Calculated properties

OH-terminated amorphous SiO2 (4.1 OH nm⁻²), band of the Si-O stretch of OH bonded to Si (mixed with the motion of the slab's own bonds; the lower in wavenumber of 2 such; 2 modes per cell) at the reacting site before the step O-H* + O-HfBr3* → (O)2HfBr2* + HBr (earlier: HfBr4 binds at O-H and loses Br as HBr), 1.5 nm² cell
functional: DFT (PBEsol)
remark: such values missed their lab check in r2SCAN+rVV10; one small patch, and a learned potential made the glass
harmonic wavenumber (intensity-weighted mean): 959 cm-1